Computed values

## gas-phase dissociative ionization e⁻ + BMe2Ph → BMe2 + Ph⁺ + 2 e⁻
r2SCAN-D4//ωB97X-D3(BJ) results
remark: not checked against measurements
Eth (thermochemical, 0 K): 12.84 eV

## OH-functionalized amorphous SiO2 (4.1 groups/nm²), reaction O-H* + MgCp2 → O-Mg(C5H5)* + CpH (first ligand exchange), in-plane supercell area of 1.45 nm²
r2SCAN+rVV10 results
remark: one patch of a glass that a learned potential made; the reference surface relaxed to a lower form
ΔE_ZPE for the forward barrier from the adsorbed state: -0.11 eV
zero-point vibrational energy (ZPVE) correction to the transition state energy with respect to the isolated reactants: -0.14 eV
ΔZPVE from isolated reactants to isolated products: -0.03 eV

## F on O's site in amorphous Ga-Zn oxide (Ga:Zn = 2:1), at an O site originally bonded to Ga at 1.82 Å, Ga at 1.95 Å, Zn at 1.98 Å
HISS results
remark: a learned potential made the glass; not checked against measurements; one site in one model
energy change on filling the oxygen vacancy from ½F2 (charge 0 before and +1 after, Fermi level at the conduction band edge, negative if favourable): -3.91 eV
energy change on filling the oxygen vacancy from ½F2 (charge +2 before and +1 after, Fermi level at the conduction band edge, negative if favourable): -5.37 eV

## polar orthorhombic (Pca21) Hf0.5Zr0.5O2 with Sr on 3.12% of the cation sites and compensating vacancies on 1.56% of the O sites, (111) film at -2% biaxial strain, one quasi-random Zr16Hf15SrO63 cell, uniform polarization reversal with oxygen crossing the cation planes, through Pbcm
PBEsol results
remark: not checked against measurements
ferroelectric switching barrier: 131.7 meV per formula unit
energy difference between the reversed and initial states at fixed dopant positions: -0.3 meV per formula unit
Ps along c (ΔP/2): 63.4 μC cm⁻²

## amorphous In-Ga-Zn oxide (In:Ga:Zn = 3:1:1), O atom (bonded to 1 In, 1 Ga and 2 Zn; 3.14 Å from the defect) at interstitial H (charge -1; as H on metal; nearest metals Zn at 1.6 Å, Ga at 1.8 Å, In at 3.1 Å, In at 3.3 Å and In at 3.3 Å)
LAK on r2SCAN geometries results
remark: such values missed their lab check; a learned potential made the glass; usually not the lowest form at this charge
nuclear quadrupole coupling constant C_Q of ¹⁷O: -2.37 MHz

## gas-phase protolysis of the aluminum complex Al(CH3CH(CH3)O)(CH3)2 by CH3SH to give Al(CH3S)(CH3)2 + CH3CH(CH3)OH
ωB97X-D3(BJ) results
Al–O interatomic distance for the bond that reacts in the first reactant: 1.70 Å
first-reactant Mayer bond order for the Al–O bond that undergoes reaction: 1.14
Hirshfeld partial charge on the Al atom of the first reactant: 0.61 e
H–S bond length (reacting bond, second reactant): 1.34 Å
Mayer bond index for the H-S bond that reacts in the second reactant: 0.98

## the aqueous oxidation of the Si-Ge bond of Si(GeH3)(OH)2-GeH3 (a cluster model of SiGe) by HO2⁻, 6 further explicit waters, etchant at 1 mol/L, multistep oxidation
LC-ωPBE-D3(BJ)/SMD//B3LYP-D4 results
remark: this method missed its lab check; ωB97M-V's barriers for Ge and SiGe are far above those from measured etch rates
Gibbs free energy barrier at 25 °C (largest rise from the reactants or any preceding minimum): 62.8 kJ/mol
log10 of the per-bond transition state theory rate in s⁻¹ at 25 °C in 1 M etchant: 1.8

## bare Co(0001) substrate, ordered monolayer of the thiol C12H10S (R-SH → RS* + ½ H2, R = biphenyl-4-yl), grafting density 4.76 molecules/nm², 2 per simulation cell
rev-vdW-DF2 results
remark: this kind of calculation missed its lab check
z_max(molecules) − z_max(uncoated surface), excluding H atoms: 10.4 Å

## α-Ga2O3 in #167, C_O center, -1 charge state with 1 unpaired e⁻
HSE06 results
smallest eigenvalue of the on-site force-constant matrix of C: 10.0 eV/Å²
C self-force constant in the principal direction of intermediate stiffness: 21.5 eV/Å²
on-site force constant of C along the stiffest direction: 27.4 eV/Å²

## amorphous InGaO_x (In/Ga = 1/1), O atom (neighbours Ga at 1.84 Å (which has 4 O), In at 2.09 Å (5 O), Ga at 2.19 Å (5 O)), defect-free quenched configuration #8, spectral broadening 1 eV, measured ZnO peak used as the energy calibration standard
LAK with a full core hole on r2SCAN geometries results
remark: such values missed their lab check; a learned potential made the glass
photon energy of the 5th of 5 absorption maxima at the oxygen K edge: 546.8 eV

## the reaction CH3OH* → CH2OH* + H* on Mo(321) precovered with 1.2 PhEt per nm², 1.67 nm² cell, PhEt: ethylbenzene
optB88-vdW//rev-vdW-DF2 results
remark: the same calculation in rev-vdW-DF2 missed its lab check on clean surfaces' barriers; any barrier to entering the layer is left out
transition-state energy referenced to the vapour-phase reactant: -0.24 eV

## rutile TiO2, Mg_Ti–Vac_O center, charge -1, spin 1/2, about C1 symmetry, nucleus: Ti with 6 O at 1.97 to 2.05 Å, with the most spin
PBEsol on HSE06 geometries results
remark: hardly checked against measurements for such a metal; the orbital term is left out, and may be large
A_dip(⁴⁷Ti) (A∥ = A_iso + 2A_dip): 6.51 MHz

## dissociation of Al(CH3CH(CH2)CH3)3F* into Al(CH3CH(CH2)CH3)2F* and CH3CH(CH2)CH3* on Al/Ir-terminated IrAl(110)
rev-vdW-DF2 results
remark: this method missed its lab check; a bond is so stretched that an adsorbate may be little more than its pieces; the path may not begin at the reactant's pose; DFT didn't follow the whole path
activation energy from the adsorbed reactant: 0.65 eV

## the aqueous cleavage of the Sn-O bond of Sn(OH)3-OSn(OH)2CH3 (a cluster model of a tin-oxo resist) by acid hydrolysis with H3O⁺, 3 further explicit waters, etchant at 1 mol/L, hydrolysis
ωB97M-V/C-PCM//B3LYP-D4 results
remark: this method missed its lab check; the change with temperature is unreliable; the metal has fewer neighbors than in many solids, so may react far more easily than its film; the metal may hold too few waters; ωB97M-V's barriers on metals are below measured ones; forms with a further bridge, which can be much lower, were left out
log10 of the per-bond transition state theory rate in s⁻¹ at 80 °C in 1 M etchant: 6.8
log10 of the per-bond transition state theory rate in s⁻¹ at 160 °C in 1 M etchant: 7.7

## aqueous cleavage of the Si-O bond of Si(CH2CH2CF3)(CH3)2-OSiH3 (a cluster model of a silylated oxide or low-k film) by H3PO4, 1 M etchant, +3 explicit H2O, direct reaction, no adduct formed
ωB97M-V/C-PCM//B3LYP-D4 results
remark: this method missed its lab check; the change with temperature is unreliable
log10 of the per-bond transition state theory rate in s⁻¹ at 80 °C in 1 M etchant: -5.3
log10 of the per-bond transition state theory rate in s⁻¹ at 160 °C in 1 M etchant: -3.9

## amorphous As2Se3, one CO molecule, at one cell's bottleneck, centred 1.31 Å from the nearest atom of the undisturbed glass, closest contact O to As 2.96 Å
r2SCAN on r2SCAN+rVV10 geometries results
remark: not checked against measurements; a learned potential made the glass; a lower path may be missing
permeation activation energy EP (maximum along the most favorable pathway through the glass, measured from the free gas): 1.10 eV
percolation barrier for diffusion through the glass, measured from the deepest site: 0.95 eV

## CH2OH adsorbed on the Ru(0001) surface with 2.5 preadsorbed acetylacetonate ligands per nm², 1.59 nm² cell, acac: acetylacetonate
rev-vdW-DF2 results
net charge of the adsorbed species by Bader analysis: -0.24 e
change in work function due to adsorption: -0.14 eV
highest-frequency harmonic mode of the adsorbate: 2934 cm-1

## Cu_4/Si(100)-(2×1) with each dimer capped by one NH2 and one H, all NH2 groups lying along one side of the row, lowest-energy geometry found, no chemical reaction with the support
rev-vdW-DF2 results
remark: the same calculation in r2SCAN+rVV10 missed its lab check; may include a change of the surface itself; an atom lies within the surface; includes a change of depth between the clusters; rests on an intact structure that is metastable against reacting with the surface
fragmentation energy, N → 2 + 2 atoms, both fragments adsorbed: 0.61 eV

## single O atom on free-standing 1H-MoS2 (monolayer), two S vacancies, one per face, at the shortest possible distance
r2SCAN+rVV10 results
remark: barely checked against measurements
BE at the most stable site (vs. gas-phase atom, positive if bound): 7.10 eV
E_ads(½ O2) at the deepest site: -4.30 eV
ΔE vs a pristine-sheet adatom (deepest site): -3.72 eV

## SiH3F(ads) → SiH3(ads) + F(ads) on NiSi(010) (Ni/Si termination, b < a < c)
RPBE//rev-vdW-DF2 results
activation energy from the adsorbed reactant: 0.75 eV
transition-state energy referenced to the vapour-phase reactant: 0.45 eV

## reaction Ti(N(CH3)2)3(Cp)* → Ti(N(CH3)2)2(Cp)* + N(CH3)2* on N/Ti-terminated TiN(100)
optB88-vdW//rev-vdW-DF2 results
remark: the same calculation in rev-vdW-DF2 missed its lab check
activation energy from the adsorbed reactant: 1.24 eV

## amorphous In2O3, O atom (bonded to 4 In; 2.47 Å from the defect) at interstitial H (charge -1; as H on metal; nearest metals In at 1.7 Å, In at 2.2 Å, In at 2.6 Å, In at 2.8 Å and In at 2.9 Å)
r2SCAN results
remark: such values missed their lab check; a learned potential made the glass; usually not the lowest form at this charge
nuclear quadrupole coupling constant C_Q of ¹⁷O: 1.21 MHz
asymmetry ηQ of the quadrupole coupling tensor: 0.48

## LaF3(0001), ligand transfer F* + SiF2Cl2 → Cl* + SiF3Cl, which hands Cl to a top La atom (originally bonded to 9 F), surface area of 1.33 nm² per cell
transition-state theory on r2SCAN+rVV10 results
remark: this method missed its lab check on barriers; a higher saddle may lie on the way; other bonds change too; the saddle covers only a later part of the step
log10 of the reaction rate per free site (s⁻¹) from the gas at 1 Torr and 150 °C: 4.6
log10 of the reaction rate per free site (s⁻¹) from the gas at 1 Torr and 250 °C: 3.8
log10 of the reaction rate per free site (s⁻¹) from the gas at 1 Torr and 350 °C: 3.2
log10 k (k in s⁻¹) at 150 °C, starting from the adsorbed state: 7.1
log10 k (k in s⁻¹) at 250 °C, starting from the adsorbed state: 8.2
log10 k (k in s⁻¹) at 350 °C, starting from the adsorbed state: 8.9

## AlN, Zr_Al–Vac_Al center, charge 0, spin 1, about Cs symmetry, nucleus: Zr with 5 N at 1.95 to 2.57 Å, part of the defect, 4.27 Å from the atom with the most spin
r2SCAN on HSE06 geometries results
remark: the isotropic part lacks core polarization; in a test radical the isotropic part was over 25% off the all-electron value
axial hyperfine parameter b of ⁹¹Zr (defined by A∥ = a + 2b): -0.37 MHz

## amorphous GaZnO_x (Ga/Zn = 1/2), O atom (neighbours Ga at 1.87 Å (which has 4 O), Zn at 1.90 Å (4 O), Zn at 2.03 Å (4 O); 3.64 Å from the defect) at an O vacancy (charge 0; the missing O was bonded to 1 Ga and 2 Zn; nearest metals Zn at 1.3 Å, Ga at 1.6 Å, Zn at 2.2 Å, Zn at 3.4 Å and Ga at 3.4 Å)
HSE06 ΔSCF on r2SCAN geometries results
remark: not checked against measurements; a learned potential made the glass
core-electron binding energy shift ΔCEBE of O 1s from the O mean in the defect-free film: -0.74 eV

## gas-phase dissociative ionization e⁻ + Ti(NCO)(NMe2)3 → Ti(NMe2)3⁺ + NCO + 2 e⁻
PBE0-D3(BJ)//ωB97X-D3(BJ) results
remark: not checked against measurements
Eth (thermochemical, 0 K): 10.50 eV

## Al substituting for Mo at the coincidence interface of tetragonal MoSi2(110) with β-Si3N4(0001), one impurity atom per 0.53 nm², near-coincidence match of 3:1 surface cells, in-plane rotation 29.9°, misfit accommodated by straining Si3N4 3.1% and 2.8%
r2SCAN results
remark: this method missed its lab check; an idealized interface, with no sites tried inside the Si3N4; the fracture surfaces are metastable; may not be fully relaxed; holds only for this coverage, as the guest rebuilds the face; includes a transfer of charge that parted faces wouldn't have
change in ideal work of separation per segregant atom, Rice-Wang thermodynamic model, segregant on the Si3N4 fracture surface (negative if embrittling): -0.98 eV
change in work of separation per unit area, solute on the Si3N4 fracture surface: -0.30 J m⁻²

## α-quartz GeO2 in #152, Vac_Ge–H_i center, charge -1, C1 symmetry, atom: the defect's O, with 1 O and 1 Ge as neighbours
r2SCAN results
single-atom spring constant k_max along the stiffest direction with all other atoms clamped: 29.1 eV/Å²
intermediate principal value of the onsite force-constant tensor Φii (all other atoms clamped): 18.5 eV/Å²
lowest eigenvalue of the single-atom Hessian (all other atoms frozen): 1.66 eV/Å²

## individual Mo adatom on Ir(111) in the presence of 0.25 ML of coadsorbed S
RPBE results
remark: not checked against measurements; the adatom is metastable, as it's lower once it enters or rearranges the surface; it may sink or react before it hops; the added element's arrangement is assumed
lowest-barrier direction's hop activation energy: 0.911 eV

## aqueous-phase oxidation of the germanium–silicon bond in GeH2(OH)-SiH3 (a model cluster for SiGe) using H2O2 as the oxidant along with NH3, microsolvated by 3 additional waters, 1 M etchant with its components preassociated, oxidation via a stepwise route
ωB97M-V/SMD//B3LYP-D4 results
remark: this method missed its lab check
relative electronic energy of the pre-reactive complex (separated reactants set to zero): -30.4 kJ/mol
ΔE_elec of TS1 (Si-O formation) vs. separated reactants: -13.8 kJ/mol
bond-intact intermediate electronic energy relative to separated reactants: -25.7 kJ/mol
electronic energy of the second transition state relative to the separated reactants (Ge-O forms, Ge-Si breaks, O-O breaks and 2 H transfers): 7.0 kJ/mol
ΔEel(separated reactants → product complex): -491.9 kJ/mol

## wurtzite BeO, Fe_i center
r2SCAN results
remark: a lower state may be missing
number of unpaired electrons (q = +4): 2
number of unpaired electrons (q = +1): 3
number of unpaired electrons (q = 0): 2
number of unpaired electrons (q = -2): 0.0
number of unpaired electrons (q = -4): 0.0
local magnetic moment on the Fe atom in charge state +4, within its PAW sphere: 1.72 Bohr magnetons

## *MoOBr3 → *MoOBr2 + *Br on Mo5Si3(110) (Si-terminated)
harmonic transition-state theory on optB88-vdW//rev-vdW-DF2 results
remark: the same calculation in rev-vdW-DF2 missed its lab check on barriers; the barrier may be too low, as DFT didn't follow the whole path
log10 of the forward rate constant in s⁻¹ at 200 °C: 10.0
log10 of the forward rate constant in s⁻¹ at 300 °C: 10.4
log10 of the forward rate constant in s⁻¹ at 400 °C: 10.7
common logarithm of the rate constant of the back reaction in s⁻¹ per site, at 300 °C and unit coverages: 3.2